DFT results

| Crystal | Case | Method | Remark | Result |
|---|---|---|---|---|
| Ti(C2H5)F3* + H* → TiF3* + C2H6* on γ-TiAl(110) (Al termination) | - | harmonic transition-state theory on rev-vdW-DF2 | this method missed its lab check on barriers; a much lower path may exist | 200 °C forward rate constant per site at unit coverages, log10(k/s⁻¹) 0.9; 300 °C forward rate constant per site at unit coverages, log10(k/s⁻¹) 3.2; 400 °C forward rate constant per site at unit coverages, log10(k/s⁻¹) 4.8; log10 of the reverse reaction rate per site in s⁻¹ at unit coverages and 300 °C 5.4 |
| Al/Ni-terminated NiAl(110) with an adlayer of N atoms | 0.94 nm² surface supercell | rev-vdW-DF2 | the surface itself rearranges; lies above a mixture of thinner and denser layers in rev-vdW-DF2 | Φ(θ = 8.5 nm⁻²) 4.79 eV; average Bader charge per adsorbate at a coverage of 8.5 nm⁻² -1.84 e |